| formula | symmetry | case | functional | remark | result |
|---|---|---|---|---|---|
| monoclinic CaGe4O9 | #5 | Ca vacancy | HSE06 hybrid DFT | - | transition level above valence band (+2/+1) 0.84 eV; transition level below conduction band (+2/+1) 4.33 eV; transition level above valence band (-1/-2) 1.37 eV; transition level below conduction band (-1/-2) 3.79 eV |
| monoclinic CCl2N2Sr2 | #12 | substitutional Li on the Sr site | HSE06 hybrid DFT | further charges may be stable | transition level above valence band (0/-1) 0.69 eV; transition level below conduction band (0/-1) 4.77 eV |
| orthorhombic AlBCaO4 | #37 | H in an interstitial position | HSE06 hybrid DFT | - | transition level above valence band (+1/-1) 4.48 eV; transition level below conduction band (+1/-1) 2.10 eV |
| monoclinic ordered AgTe0.5S1.5 | #9 | Ag vacancy, position 4a, x/a = 0.0, y/b = 0.28, z/c = 0.46 | r2SCAN with HSE06 band edges | further charges may be stable | transition level above valence band (+1/-1) 0.29 eV; transition level below conduction band (+1/-1) 1.98 eV |
| bixbyite In2O3 | Ia-3 | C on O's site | PBE0 | at or just beyond a band edge in HSE06 | transition level above valence band (+2/-1) 3.11 eV; transition level below conduction band (+2/-1) 0.19 eV |
| monoclinic ordered Hf0.5Zr0.5O2 | #7 | complex of substitutional W on the Hf site and an O vacancy, alloy in an ordered configuration | PBE0 | some electrons of W_Hf–v_O(-3) may be the host's own; some electrons of W_Hf–v_O(-4) may be the host's own | transition level above valence band (-3/-4) 5.56 eV |
| cubic Cl2Hg3Se2 | #199 | Cl-on-Se antisite defect | r2SCAN+rVV10 with HSE06 band edges | - | transition level above valence band (+1/-1) 2.10 eV; transition level below conduction band (+1/-1) 0.79 eV |
| cubic Ag3S4Ta | #215 | substitutional Ni on the Ta site | r2SCAN+rVV10 with HSE06 band edges | further charges may be stable | transition level above valence band (-2/-3) 2.75 eV; transition level below conduction band (-2/-3) 0.03 eV |
| hexagonal Ca(OH)Cl (calcium hydroxychloride) | #186 | native Ca interstitial | DD-RSH-CAM | further charges may be stable | transition level above valence band (+2/0) 5.96 eV; transition level below conduction band (+2/0) 2.97 eV |
| beta-tellurium trioxide | - | substitutional F on the O site | r2SCAN with HSE06 band edges | - | transition level above valence band (+1/0) 2.88 eV; transition level below conduction band (+1/0) 0.05 eV |
| tetragonal BiCu2LaO2Se2 | #99 | O vacancy | r2SCAN with HSE06 band edges | further charges may be stable | transition level above valence band (+2/0) 0.63 eV; transition level below conduction band (+2/0) 0.38 eV |
| alpha-magnesium sulfate | - | Mg vacancy | r2SCAN with HSE06 band edges | further charges may be stable | transition level above valence band (-1/-2) 2.80 eV; transition level below conduction band (-1/-2) 4.99 eV |
| BGO (bismuth germanate) | - | native Ge interstitial | HSE06 hybrid DFT | - | transition level above valence band (-2/-3) 4.14 eV; transition level below conduction band (-2/-3) 0.82 eV; transition level above valence band (-3/-4) 4.42 eV; transition level below conduction band (-3/-4) 0.54 eV |
| Sr6SnO8 | Fm-3m | interstitial Sr | r2SCAN with HSE06 band edges | further charges may be stable | transition level above valence band (+2/+1) 3.82 eV; transition level below conduction band (+2/+1) 0.15 eV; transition level above valence band (+1/0) 3.93 eV; transition level below conduction band (+1/0) 0.04 eV |
| monoclinic NOS2Y3 | #12 | Y vacancy, Wyckoff position 4i (0.2, 0, 0.67) | r2SCAN with HSE06 band edges | - | transition level above valence band (+3/+2) 0.48 eV; transition level below conduction band (+3/+2) 2.75 eV; transition level above valence band (+2/+1) 0.76 eV; transition level below conduction band (+2/+1) 2.48 eV; transition level above valence band (+1/0) 1.37 eV; transition level below conduction band (+1/0) 1.87 eV |
| monoclinic Ba2F2O9Ti4 | #12 | substitutional Al on the Ti site, Wyckoff position 4i (0.17, 0, 0.23) | DD-RSH-CAM | - | transition level above valence band (0/-1) 2.16 eV; transition level below conduction band (0/-1) 3.26 eV |
| rhombohedral AlPSeZn | #160 | substitutional Fe on the Zn site | r2SCAN with HSE06 band edges | further charges may be stable | transition level above valence band (+1/0) 0.74 eV; transition level below conduction band (+1/0) 2.17 eV; transition level above valence band (0/-1) 2.24 eV; transition level below conduction band (0/-1) 0.67 eV |
| HgZn3Se4 | Pmn21 | interstitial H | DD-RSH-CAM | - | transition level above valence band (+1/-1) 1.95 eV; transition level below conduction band (+1/-1) 0.25 eV |
| monoclinic Nd(SO4)(OH) (neodymium hydroxysulfate) | #14 | substitutional N on the O site, Wyck. 4e, frac. coords [0.2, 0.07, 0.95] | r2SCAN with HSE06 band edges | 4f levels left out | transition level above valence band (0/-1) 2.83 eV; transition level below conduction band (0/-1) 4.56 eV |
| BaSb2O6 | P-31m | C on O's site | r2SCAN with HSE06 band edges | further charges may be stable | transition level above valence band (0/-1) 4.04 eV; transition level below conduction band (0/-1) 0.79 eV; transition level above valence band (-1/-2) 4.17 eV; transition level below conduction band (-1/-2) 0.66 eV |
| monoclinic CdMg2Te3 | #9 | Cd vacancy | r2SCAN+rVV10 with HSE06 band edges | - | transition level above valence band (-1/-2) 1.36 eV; transition level below conduction band (-1/-2) 1.35 eV |
| monoclinic C6H2PO2F5 | #4 | F vacancy, position 2a, x/a = 0.21, y/b = 0.46, z/c = 0.24 | r2SCAN+rVV10 with HSE06 band edges | - | transition level above valence band (0/-1) 3.08 eV; transition level below conduction band (0/-1) 1.96 eV |
| Y3TaO7 | C2221 | Ta on Y's site, site 8c at 0.23 0.27 0.26 | r2SCAN with HSE06 band edges | further charges may be stable | transition level above valence band (+2/0) 3.87 eV; transition level below conduction band (+2/0) 1.28 eV; transition level above valence band (0/-3) 4.35 eV; transition level below conduction band (0/-3) 0.80 eV; transition level above valence band (-3/-4) 4.43 eV; transition level below conduction band (-3/-4) 0.72 eV |
| rhombohedral B6CaHfO18Sr6 | #148 | H in an interstitial position | HSE06 hybrid DFT | - | transition level above valence band (+1/-1) 3.78 eV; transition level below conduction band (+1/-1) 2.68 eV |
| cubic ordered In0.25Al0.75As | #215 | substitutional O on the As site | r2SCAN with HSE06 band edges | - | transition level above valence band (+1/-1) 1.04 eV; transition level below conduction band (+1/-1) 1.14 eV |
| monoclinic AgMoO6P | #14 | substitutional Nb on the Mo site, Wyck. 4e, frac. coords [0.38, 0.6, 0.13] | r2SCAN with HSE06 band edges | further charges may be stable | transition level above valence band (0/-1) 1.21 eV; transition level below conduction band (0/-1) 2.15 eV |
| orthorhombic Ga2S3 (gallium(III) sulfide) | #44 | substitutional Sn on the Ga site | r2SCAN with HSE06 band edges | - | transition level above valence band (+1/0) 1.45 eV; transition level below conduction band (+1/0) 1.14 eV; transition level above valence band (0/-1) 1.47 eV; transition level below conduction band (0/-1) 1.11 eV |
| Ag2WO4 | Pnnm | O vacancy, site 8h at 0.19 0.42 0.26 | DD-RSH-CAM | - | transition level above valence band (+2/0) 2.69 eV; transition level below conduction band (+2/0) 1.13 eV; transition level above valence band (0/-1) 3.02 eV; transition level below conduction band (0/-1) 0.80 eV; transition level above valence band (-1/-2) 3.70 eV; transition level below conduction band (-1/-2) 0.13 eV |
| Si2N2O | Cmc21 | vacancy of N next to a vacancy of Si | PBE0 | v_N–v_Si(-1) can rearrange into a lower defect; v_N–v_Si can rearrange into a lower defect | transition level above valence band (0/-1) 2.35 eV |
| stannite Cu2ZnSiTe4 | I-42m | N on Te's site | r2SCAN+rVV10 with HSE06 band edges | - | transition level above valence band (0/-1) 0.04 eV; transition level below conduction band (0/-1) 0.99 eV |
| orthorhombic Cu2CdSnS4 (copper cadmium tin sulfide) | #31 | Cu-on-Sn antisite defect | r2SCAN with HSE06 band edges | - | transition level above valence band (0/-1) 0.02 eV; transition level below conduction band (0/-1) 1.11 eV |
| defect chalcopyrite zinc gallium selenide | #82 | Se vacancy | DD-RSH-CAM | - | transition level above valence band (+2/0) 1.22 eV; transition level below conduction band (+2/0) 1.77 eV; transition level above valence band (0/-2) 2.51 eV; transition level below conduction band (0/-2) 0.48 eV |